Computed values

Compound  Space group  Case  Theory  Remark  Result
YB₆  No. 221  r2SCAN-relaxed structure  r2SCAN  -  vF (Fermi-surface average) 10.9 ×10⁵ m/s
amorphous HfO2 with 6.7 OH per nm²  -  reaction HfCl4 → HfCl3* + Cl* at a full inhibitor layer of (dimethylamino)trimethylsilane (bound by SiMe3(NMe2) + H* → SiC3H9* + C2H7N; 2.5 per nm²), less one molecule per cell,, 1.19 nm² cell  optB88-vdW//r2SCAN+rVV10  not checked against measurements; in the adsorbed product the ligand only bridges to the surface; one patch of a glass that a learned potential made  energy change of reaction from isolated reactants to adsorbed products -2.06 eV
one Cu atom on free-standing monolayer 1T-TiS2 with two S vacancies, one in each face and as close as they can be  -  at the transition state for passing through  r2SCAN+rVV10  -  vertical distance from the sheet midplane 0.00 Å; q_Bader(Cu) 0.31 e; μ_Cu (Hirshfeld) 0.03 μB; net magnetic moment (spin) 5 μB; shortest Cu–S interatomic distance 2.19 Å; shortest Cu–Ti interatomic distance 2.53 Å
α-cristobalite SiO2(101) with 4.9 F per nm², after replacing 2.5 O per nm² by 2 F each  -  reaction O(surface) + F2(g) → 2 F(surface) + 1/2 O2(g), 1.63 nm² cell  r2SCAN+rVV10  not checked against measurements  integral reaction energy at this coverage, averaged from zero coverage -4.04 eV
wet-etch step in which aqueous F⁻ with NH₄⁺ cleaves the Si-Si bond of Si(SiH₃)(OH)₂-SiH₃ (cluster model of Si)  -  3 additional explicit water molecules, 1 M preassociated etchant, associative pathway  LC-ωPBE-D3(BJ)/SMD//B3LYP-D4  this method missed its lab check  free energy of activation ΔG_act (25 °C, max. rise from reactants or any prior minimum) 63.9 kJ/mol; log10 of the pseudo-first-order Eyring rate constant per bond in s⁻¹ at 25 °C and 1 mol/L preassociated etchant 1.6
substitutional P on the Al site at the Σ3 (112)[1-10] symmetric tilt grain boundary of CsCl-type IrAl  -  Γ = 1/0.88 atoms/nm²  PBEsol  not checked against measurements  minimum segregation energy over all sites, relative to a substitutional site in bulk IrAl (negative if bound) -0.94 eV
gas-phase dissociation Ru(PhEt)(chd) → Ru(chd) + PhEt  -  PhEt: ethylbenzene, chd: 1,3-cyclohexadiene  r2SCAN-D4//ωB97X-D3(BJ)  not checked against measurements  bond dissociation energy at 0 K 3.23 eV
the second transition state in the aqueous cleavage of the Si-O bond of Si(OH)2F-OSi(OH)3 (a cluster model of SiO2) by two HF  -  3 further explicit waters, etchant at 1 mol/L, its parts already together, associative path; at this point: H transfer  B3LYP-D4/C-PCM  -  silicon–oxygen separation along the bond to the leaving group 1.886 Å; imaginary frequency (absolute value) 293 cm^-1
beta-Si₃N₄  -  Li atom occupying a Si lattice site (LiSi)  r2SCAN  -  r_min(Li–N), charge state q = +3 2.11 Å; Li off-site displacement, q = +3 2.57 Å; r_min(Li–N), charge state q = 0 1.87 Å; Li off-site displacement, q = 0 0.02 Å; r_min(Li–N), charge state q = -1 1.86 Å; Li off-site displacement, q = -1 0.04 Å
Si DB (back bonds: 2 Ge, 1 O) near the HfO₂/SiO₂/Si₀.₇₅Ge₀.₂₅(001) interface (Si₀.₇₅Ge₀.₂₅ pseudomorphic to Si)  -  0.4 Å into the Si0.75Ge0.25 from interface 4, the lower (001) face of Si0.75Ge0.25 against SiO2, total charge 0, reaction: Si-H + HF → Si-F + H2  RPBE  one path at one site in one model; the products have a lower arrangement; not checked against measurements  FS energy vs. lone neutral passivated center and HF(g) -0.86 eV
low-density a-InGaZnO₄ model with ρ = 4.75 g·cm⁻³  -  O atom (bonded to 2 In and 1 Ga; 3.40 Å from the defect) at an O vacancy (charge 0; the missing O was bonded to 3 In; nearest metals In at 1.7 Å, In at 1.9 Å, In at 2.0 Å, Zn at 3.1 Å and Zn at 3.4 Å)  r2SCAN  not checked against measurements; a learned potential made the glass; with the core hole its sign may differ  O 1s binding energy shift without final-state effects, relative to the O average in the defect-free film -0.67 eV; change in the atom's initial-state O 1s binding energy on introducing the defect -0.18 eV
Br-terminated Si(001)-(2×1) except at the reaction site  -  reaction PH3(g) → PH2* + H* (dissociative adsorption) at the two atoms of one dimer (bare Si and bare Si), surface supercell of 2.36 nm²  r2SCAN+rVV10  not checked against measurements  adsorption energy before reaction (negative if bound) -1.47 eV; product energy referenced to the separated reactants -2.49 eV
bare Ru(0001)  -  surface Ru atom (bonded to 9 Ru, and to S of the adsorbate; level with the adsorbate-free surface's top heavy atom; one of 2 alike) beside reacted BuSH (split into C4H9S (on Ru) and H (on Ru)), coverage 0.99 per nm²  r2SCAN+rVV10  other products may be lower  length of the shortest ruthenium–ruthenium bond 2.59 Å; maximum Ru–Ru bond length 2.80 Å; Ru(surface)-S(adsorbate) bond distance 2.31 Å
heavily doped Si (Fd-3m) with Bi substituting for 0.781% of the host atoms (3.9×10²⁰ cm⁻³)  -  neutral dopants on a regular lattice, r2SCAN cell of the dopant-free crystal, SOC off  TASK on r2SCAN geometries  the same calculation in HSE06 missed its lab check  rigid-band conductivity effective mass of the pure host at the same free-electron density 0.318 mₑ; unscreened plasma energy of the undoped host in the rigid-band approximation at the same electron concentration 1.30 eV
C  No. 227  substitutional Hg dopant (HgC), ground-state structure at each charge state q  r2SCAN  -  algebraically smallest eigenvalue of Pij, the elastic dipole tensor, in the -1 charge state with EF at the valence-band edge (positive if the crystal expands) 40.3 eV; median eigenvalue of Pij for q = -1 and EF = Ev (positive = lattice expansion) 54.1 eV; maximum principal elastic dipole, charge -1, EF − E_VBM = 0 (positive for expansion) 54.1 eV
N on O's site in amorphous In-Ga-Zn oxide (In:Ga:Zn = 2:2:1)  -  at an O site originally bonded to Zn at 1.91 Å, In at 2.14 Å, In at 2.18 Å, In at 2.25 Å  HISS  a learned potential made the glass; not checked against measurements, and a related check on crystals missed; one site in one model  trap depth Ec − Et (+/-) 1.11 eV; trap level Et − Ev (+/-) 2.42 eV